formula  symmetry  system  theory  remark  result
clean AlAs(110)  -  gain peak (mostly the umbrella of CH3 bonded to C; the higher in wavenumber of 2 such) in the infrared difference spectrum (after less before, reacting groups only, field normal to the surface, 20 cm-1 line width) of the step AsH2C(CH3)3(g) → AsHC(CH3)3* + H* (at two bonded surface atoms (bare Al and bare As)), 1.4 nm² cell  r2SCAN+rVV10  not checked against measurements; the product may have lower forms  ΔI_IR gained per cell (equal-height single line) 1.8 km/mol
zircon-type hafnium(IV) silicate  -  F-H pair (F(O)–H(i)), charge +1, spin 1/2, about C1 symmetry, nucleus: F with 1 Si at 1.70 Å and 2 Hf at 2.28 to 2.60 Å, part of the defect, 2.01 Å from the atom with the most spin  DD-PBE0 on HSE06 geometries  this charge is never the stable one  isotropic ¹⁹F hyperfine coupling constant 408 MHz; anisotropic hf coupling A_aniso of ¹⁹F (A∥ = A_iso + 2A_aniso) 115 MHz; local spin population from Voronoi analysis 0.057 electrons
amorphous indium zinc oxide with an atomic In:Zn ratio of 1:5  -  In atom (bonded to 4 O and 1 H; to 5 O without the defect; 1.89 Å from the defect) at an O vacancy with one H 2.6 Å away (charge +1; as H on metal; the missing O was bonded to 1 In and 3 Zn; the metals nearest to the vacant site are Zn at 2.4 Å, Zn at 2.6 Å, Zn at 2.7 Å, In at 2.9 Å and Zn at 3.1 Å)  r2SCAN meta-GGA  such values missed their lab check, which had only other elements; a learned potential made the glass; includes a lasting rearrangement of the glass  ¹¹⁵In NQCC (C_Q) 199 MHz; asymmetry η_Q of the quadrupole coupling tensor 0.52
the reaction CH3OH* → CH3O* + H* on Al-terminated D023-ZrAl3(110)  -  -  r2SCAN+rVV10//rev-vdW-DF2  not checked against measurements  Δ_rE for separately adsorbed species -1.38 eV
pristine monoclinic HfO2(-111)  -  C atom (bonded to 3 H and Si; one of 3 alike) of intact adsorbed SiMe3(NMe2), 0.76 nm⁻² coverage  HSE06 ΔSCF on r2SCAN+rVV10 geometries  not checked against measurements  XPS chemical shift of C 1s with respect to C bonded to 3 H and one Si in gaseous (dimethylamino)trimethylsilane 0.25 eV
2H-WS2  P63/mmc  interstitial H, net spin 0 μB at charge +1 and 1 μB at charge 0, in a metastable form at charge +1  r2SCAN meta-GGA  from an extrapolated curve; such values missed their lab check  lattice relaxation energy in charge state 0, starting from the relaxed structure of charge state +1 0.52 eV
ZnTe  F-43m  Ca on Zn's site  DD-RSH-CAM  -  nearest-neighbour Ca–Te distance, charge state 0 2.88 Å; off-centre displacement of the Ca atom at charge 0 0.11 Å
the gas-phase dissociative electron attachment e⁻ + TiCl4(NCMe) → TiCl3(NCMe)⁻ (rearranged) + Cl  -  NCMe: acetonitrile  ωB97M-V//ωB97X-D3(BJ)  not checked against measurements  thermodynamic threshold energy at 0 K 0.69 eV